First-principles data

When an O atom (bonded to 3 In and 1 Ga at 1.91 to 2.34 Å) in amorphous oxide of In and Ga in the atomic ratio 3:1 (defect-free quenched configuration #2) is calculated with r2SCAN with semicore states (remark: such values missed their lab check; a learned potential made the glass), the C_Q(¹⁷O) is 2.43 MHz. We ran r2SCAN+rVV10 on a C atom (bonded to H, 2 C and Pt, and to Ir of the surface) of intact adsorbed Pt(MeCp)Me3 on Ir(111)-(2×2)-O (θ = 1/4, fcc sites) (0.98 nm⁻² coverage) and found that its bond length d(C-H) is 1.10 Å, its r(C-C) is 1.47 Å, its bond length d(C-Pt) is 2.42 Å, its length of the C-Ir bond to the substrate is 2.26 Å and its vertical distance above the highest heavy atom of the adsorbate-free surface is 1.1 Å.